Formula	Symmetry	System	Functional	Median energy of the optical transitions [eV]
BiCaSbO4	Cm	1:1 superlattice	HSE06	7.311
Ti2PbBaO6	P4mm	2:2 superlattice	r2SCAN	6.326
Al2IrCoBe8	P-4m2	1:1 superlattice	HSE06	3.693
CdZnCa2P2	Cm	1:1 superlattice	HSE06	4.186
Sc2AgCuS4	I-4	1:1 superlattice	r2SCAN	4.512
Ba2CPNIBr	Pm	2:2 superlattice	evGW0@r²SCAN	8.747
Rb2CuAuC4	P4/mmm	1 + 1 superlattice	HSE06	6.380
BaCaMg4Sb4	Cmme	2 + 2 superlattice	PBE0	4.120
rutile titanium dioxide	-	-	r2SCAN	5.184
SnCdCuAgS4	I-4	-	r2SCAN	3.985
aluminum arsenide	P42/mnm	-	PBEsol	4.209
β-CuRbC2	-	-	N12-SX	5.801
chalcopyrite copper gallium sulfide	I-42d	-	BEEF-vdW	4.878
Cd2C3	C2/m	-	HSE06+BSE	4.751
ordered Si0.5Ge0.5	P21	4:4 superlattice	HSE06	3.366
VGa2PO8	P-4	2:2 superlattice	r2SCAN	8.636
Ga2S2Te	I41md	-	TASK	6.735
ZnYAsO	P4/nmm	-	r2SCAN	4.486
NbTaK2O6	R3m	2:2 superlattice	HSE06	9.125
CuKC2	P42/mmc	-	MS-PBEl	4.407
ScInN2	P-421m	2 + 2 superlattice	B1WC	6.816
LaYZn2As2O2	P21/m	2 + 2 superlattice	r2SCAN	4.374
Cs3Rb3TeSe5	P31m	1 + 1 superlattice	rMGGAC	6.710
ScKO2	P63/mmc	-	r2SCAN	8.827
CaMg2Sb2	I4/mmm	-	r2SCAN	3.150
AlInGaScN4	Pm	1:1 superlattice	GAM	5.953
InKO2	P63/mmc	-	mBJ	10.85
AlGaS2Te	Imm2	1 + 1 superlattice	DSH	7.137
ZnMgC	P4/nmm	1:1 superlattice	B3LYP	5.806
GaAlSc2N4	Pm	1:1 superlattice	HSE06	7.482
HfZr2GeO8	I-4	1:1 superlattice	r2SCAN	9.146
ordered Sn0.5Ge0.5Se2	I-4	3:3 superlattice	PBEsol	4.229